First-principles data

r²SCAN+rVV10 run on AgBa4Te3 (Pmmm) finished: reflectance (450 nm) = 31 %, reflectance (550 nm) = 24 %, reflectance (633 nm) = 19 %, reflectance (650 nm) = 18 %
DFT (r2SCAN) run on La6In5Sn (Immm) finished: reflectance (450 nm) = 57 %, reflectance (550 nm) = 59 %, reflectance (633 nm) = 61 %, reflectance (650 nm) = 61 %
DFT (r2SCAN) run on GaCu4Ca (Cmmm) finished: reflectance (450 nm) = 52 %, reflectance (550 nm) = 68 %, reflectance (633 nm) = 78 %, reflectance (650 nm) = 80 %
r²SCAN+rVV10 run on Hg4I (C2/m) finished: reflectance (450 nm) = 47 %, reflectance (550 nm) = 41 %, reflectance (633 nm) = 40 %, reflectance (650 nm) = 39 %
DFT (r2SCAN) run on CaAgGa2Al2 (P-3m1) finished: reflectance (450 nm) = 61 %, reflectance (550 nm) = 61 %, reflectance (633 nm) = 58 %, reflectance (650 nm) = 58 %
DFT (r2SCAN) run on In2Ag6Mg3 (C2/m) finished: reflectance (450 nm) = 73 %, reflectance (550 nm) = 70 %, reflectance (633 nm) = 66 %, reflectance (650 nm) = 64 %
DFT (r2SCAN) run on MgCa12Sr3 (P4/mmm) finished: reflectance (450 nm) = 65 %, reflectance (550 nm) = 76 %, reflectance (633 nm) = 79 %, reflectance (650 nm) = 79 %
DFT (r2SCAN) run on AmMg3P3 (P63/mmc) finished: reflectance (450 nm) = 26 %, reflectance (550 nm) = 20 %, reflectance (633 nm) = 21 %, reflectance (650 nm) = 21 %
DFT (r2SCAN) run on ZrNi (Pnma) finished: reflectance (450 nm) = 52 %, reflectance (550 nm) = 55 %, reflectance (633 nm) = 57 %, reflectance (650 nm) = 56 %
DFT (r2SCAN) run on CuNiBa2N (P4/mmm) finished: reflectance (450 nm) = 41 %, reflectance (550 nm) = 42 %, reflectance (633 nm) = 41 %, reflectance (650 nm) = 41 %
r²SCAN+rVV10 run on AgBaS2 (P4/mmm) finished: reflectance (450 nm) = 11 %, reflectance (550 nm) = 34 %, reflectance (633 nm) = 44 %, reflectance (650 nm) = 44 %
r²SCAN+rVV10 run on AuSmSb2 (P4/nmm) finished: reflectance (450 nm) = 57 %, reflectance (550 nm) = 55 %, reflectance (633 nm) = 54 %, reflectance (650 nm) = 53 %
DFT (r2SCAN) run on Sr2Zn2Ge (C2/m) finished: reflectance (450 nm) = 41 %, reflectance (550 nm) = 46 %, reflectance (633 nm) = 48 %, reflectance (650 nm) = 48 %
DFT (r2SCAN) run on Zn3Fe5 (Cmmm) finished: reflectance (450 nm) = 53 %, reflectance (550 nm) = 61 %, reflectance (633 nm) = 64 %, reflectance (650 nm) = 64 %
DFT (r2SCAN) run on Zn2Ga4Al3 (P3m1) finished: reflectance (450 nm) = 95 %, reflectance (550 nm) = 95 %, reflectance (633 nm) = 95 %, reflectance (650 nm) = 95 %
DFT (r2SCAN) run on In2MgCa2 (P4/mbm) finished: reflectance (450 nm) = 44 %, reflectance (550 nm) = 56 %, reflectance (633 nm) = 67 %, reflectance (650 nm) = 69 %
DFT (r2SCAN) run on RuTaZr (Cmcm) finished: reflectance (450 nm) = 55 %, reflectance (550 nm) = 60 %, reflectance (633 nm) = 61 %, reflectance (650 nm) = 61 %
DFT (r2SCAN) run on SnHf4PN2 (P-6m2) finished: reflectance (450 nm) = 57 %, reflectance (550 nm) = 56 %, reflectance (633 nm) = 54 %, reflectance (650 nm) = 55 %
DFT (r2SCAN) run on CuAl (P6/mmm) finished: reflectance (450 nm) = 52 %, reflectance (550 nm) = 53 %, reflectance (633 nm) = 63 %, reflectance (650 nm) = 66 %
DFT (r2SCAN) run on La2PdAl6Si4 (R-3m) finished: reflectance (450 nm) = 49 %, reflectance (550 nm) = 47 %, reflectance (633 nm) = 51 %, reflectance (650 nm) = 51 %
DFT (r2SCAN) run on Al16Ir3Sc4 (P4/mmm) finished: reflectance (450 nm) = 52 %, reflectance (550 nm) = 54 %, reflectance (633 nm) = 56 %, reflectance (650 nm) = 57 %
DFT (r2SCAN) run on SnZn3Ba2Ge4 (P-4m2) finished: reflectance (450 nm) = 58 %, reflectance (550 nm) = 56 %, reflectance (633 nm) = 56 %, reflectance (650 nm) = 56 %
DFT (r2SCAN) run on Al3Co (P4_2/mnm) finished: reflectance (450 nm) = 47 %, reflectance (550 nm) = 48 %, reflectance (633 nm) = 46 %, reflectance (650 nm) = 47 %
DFT (r2SCAN) run on PtBiBa2O6 (Fm-3m) finished: reflectance (450 nm) = 31 %, reflectance (550 nm) = 25 %, reflectance (633 nm) = 19 %, reflectance (650 nm) = 18 %